Task: estimate the r2SCAN meta-GGA result for an In atom (bonded to 7 O; to 6 O without the defect; 2.42 Å from the defect) at interstitial H (charge -1; as a hydroxyl; nearest metals In at 2.4 Å, Ga at 2.5 Å, In at 2.5 Å, In at 2.7 Å and Ga at 3.0 Å) in amorphous indium gallium oxide with an atomic In:Ga ratio of 1:1 (remark: not checked against measurements; a learned potential made the glass; metals trap two of the electrons, and in HSE06 such forms are almost never as stable as charge +1; includes a lasting rearrangement of the glass; without the cell's charged background, about 0.2 eV higher per unit of positive charge; with the core hole its sign may differ).
Answer: initial-state In 1s binding-energy shift (relative to its element's mean in the defect-free film) -0.08 eV and initial-state In 1s binding-energy shift (relative to the same atom without the defect) -0.34 eV

Task: estimate the r2SCAN meta-GGA result for an In atom (bonded to 4 O; to 5 O without the defect; 2.40 Å from the defect) at an O vacancy holding one H (charge +1; as H on metal; the missing O was bonded to 1 In, 1 Ga and 1 Zn; nearest metals Ga at 1.6 Å, Zn at 2.0 Å, In at 2.4 Å, Zn at 3.5 Å and Zn at 3.7 Å) in amorphous oxide with a metal composition of In:Ga:Zn = 2:1:2 (remark: not checked against measurements; a learned potential made the glass; without the cell's charged background, about 0.2 eV higher per unit of positive charge; with the core hole its sign may differ).
Answer: initial-state In 1s binding-energy shift (relative to its element's mean in the defect-free film) 0.29 eV and initial-state In 1s binding-energy shift (relative to the same atom without the defect) 0.55 eV

Task: estimate the r2SCAN meta-GGA result for an In atom (bonded to 5 O and 1 H; to 6 O without the defect; 1.95 Å from the defect) at interstitial H (charge -1; as H on metal; nearest metals Ga at 1.7 Å, In at 2.0 Å, Ga at 3.1 Å, Ga at 3.2 Å and Ga at 3.2 Å) in amorphous indium gallium oxide with an atomic In:Ga ratio of 1:5 (remark: not checked against measurements; a learned potential made the glass; usually not the lowest form at this charge; includes a lasting rearrangement of the glass; without the cell's charged background, about 0.2 eV higher per unit of positive charge; with the core hole its sign may differ).
Answer: initial-state In 1s binding-energy shift (relative to its element's mean in the defect-free film) 0.28 eV and initial-state In 1s binding-energy shift (relative to the same atom without the defect) 0.41 eV

Task: estimate the r2SCAN meta-GGA result for an In atom (bonded to 6 O; 3.00 Å from the defect) at an O vacancy holding one H (charge -1; as H on metal; the missing O was bonded to 3 In; nearest metals In at 1.5 Å, In at 2.1 Å, In at 2.4 Å, Zn at 2.4 Å and In at 3.6 Å) in amorphous indium zinc oxide with an atomic In:Zn ratio of 2:1 (remark: not checked against measurements; a learned potential made the glass; it may ionize in a larger cell; metals trap two of the electrons, and in HSE06 such forms are almost never as stable as charge +1; includes a lasting rearrangement of the glass; without the cell's charged background, about 0.2 eV higher per unit of positive charge; with the core hole its sign may differ).
Answer: initial-state In 1s binding-energy shift (relative to its element's mean in the defect-free film) 0.03 eV and initial-state In 1s binding-energy shift (relative to the same atom without the defect) -0.08 eV